K4LiPu3O8 (R-3m) / DFT (r2SCAN) / calculated band gap with SOC: 0.00 eV
Ba3In2Se6 (C2/c) / r2SCAN+rVV10 / ΔHf: -1.6 eV per atom